First-principles data

We ran r2SCAN on orthorhombic Ni₃GeSi₂ (Pmm2) and found that its longest Ni bond length in the first coordination shell is 2.695 angstrom. We ran BEEF-vdW on CaZrSO6 (P312) and found that its ΔHf is -2.16 eV per atom. We ran PBEsol on tetragonal UPdSb₂ (P4/nmm) (remark: not the ground state) and found that its DOS within ~0.2 eV of EF is 2.037 states/eV per atom, its near-EF spin polarization is 77.89 % and its largest on-site spin moment is 1.677 μ_B. We ran PET-OMat-S (machine-learned potential) on BaPtHgGa2 (I-4m2) and found that its lowest optical-branch frequency at the BZ center (negative for an imaginary mode) is 14.22 cm-1.